| Formula | Symmetry | System | Method | Remark | Result |
|---|---|---|---|---|---|
| Zr2CoSi3 | P63/mmc, no. 194 | - | HSE | - | near-Fermi-level density of states (DOS, window half-width ≈ 0.4 eV) 0.390 states/eV per atom; isotropic shear modulus μ (Hill approximation) 110.3 GPa; VRH-averaged elastic modulus E 274.1 GPa; c11 316.5 GPa; c12 100.3 GPa; c13 95.01 GPa |
| Ca2Au2AsSb | P3m1, no. 156 | - | HSE | doubtful: it includes the strain energy of another functional's geometry | formation energy -0.90 eV per atom |
| Ru3Co | Pmm2 | - | GGA-PBEsol | - | net magnetization 0.08 μ_B/atom |
| ZnGaAlS4 | I-4, no. 82 | -2.4% equibiaxial strain in (001) | r²SCAN | - | a 5.175 Å; c-axis lattice parameter 10.62 Å; mass per unit volume 3.390 g cm⁻³; ⟨dNN⟩ 2.266 Å; minimum distance from Zn to its nearest neighbors 2.324 Å; longest Zn–neighbour distance in the first coordination sphere 2.324 Å |